Simulation summary

formula, space group, case, theory, result, measured
N, Immm, -, rev-vdW-DF2, unit-cell edge length a 3.672 Å; b-axis length 4.716 Å; lattice parameter c 4.773 Å; density 1.125 g/cc; mean NN distance 1.111 Å; smallest first-neighbour distance of nitrogen 1.111 Å, "N2 (solid, Pa-3): density = 1.026 g/cm³ (solid at low temperature)"
Ca3O14Sc3Sn2Ta, "P321, No. 150", external pressure of 6 GPa, HSE06, unit-cell edge length a 8.225 Å; lattice parameter c 5.245 Å; density 4.849 g/cc; mean NN distance 2.000 Å; smallest first-neighbour distance of oxygen 1.915 Å; longest O bond length in the first coordination shell 2.020 Å, -
CrRbSe4Sn, "P1, No. 1", -, r2SCAN, unit-cell edge length a 3.849 Å; b-axis length 6.534 Å; lattice parameter c 8.548 Å; density 4.588 g/cc; mean NN distance 2.713 Å, -
CeCu2Si2, "I4/mmm, No. 139", external pressure of 4 GPa, r2SCAN, unit-cell edge length a 4.025 Å; lattice parameter c 9.656 Å; density 6.867 g/cc; mean NN distance 2.496 Å; smallest first-neighbour distance of copper 2.367 Å; longest Cu bond length in the first coordination shell 2.367 Å, "CeCu2Si2 (ThCr2Si2 type, I4/mmm) at ambient pressure: a = 4.094, c = 9.93 Å (298 K)"